DFT results

When HgZnSeS (R3m) is calculated with HSE06, the computed energy band gap is 1.17 eV.
When lithium lead manganese oxide (Li4PbMnO6) (C2/c) is calculated with r2SCAN+U, the computed energy band gap is 2.89 eV.
When samarium nickel arsenide (SmNi4As2) (P42/mnm) is calculated with r2SCAN (remark: 4f levels left out), the computed energy band gap is 0.00 eV.
We ran DD-RSH-CAM with spin-orbit coupling on Cu6As4S9 (P1) and found that its computed energy band gap is 1.18 eV.
We ran r2SCAN on InGeO3 (P-31m) and found that its computed energy band gap is 2.61 eV.
When In2V2O7 (C2/m) is calculated with r2SCAN, the computed energy band gap is 0.31 eV.
We ran G0W0 from HSE06 with spin-orbit coupling on magnesium zinc oxide (MgZnO2) (Pmc21) (start: HSE06) and found that its computed energy band gap is 5.17 eV. Experiment gives Mg0.5Zn0.5O (alloy) a band gap of 4.5 eV (film).
We ran HSE06 on Al2SiTe (I-42d) and found that its computed energy band gap is 1.58 eV.
We ran r2SCAN+rVV10 on Fe2Si (diiron silicide) (P-3m1) and found that its computed energy band gap is 0.00 eV.
When Sb2Te3 (diantimony tritelluride) (R-3m) is calculated with r2SCAN+rVV10, the computed energy band gap is 0.00 eV. Experiment gives it a band gap of 0.3 eV (rhombohedral).
We ran HSE06 on β-NaFeO2-type lithium selenoindate and found that its computed energy band gap is 2.65 eV. Measurements on it find a band gap of 2.85 eV.
We ran HSE06 on calcium zinc oxide (Ca4ZnO5) (I4) and found that its computed energy band gap is 4.87 eV.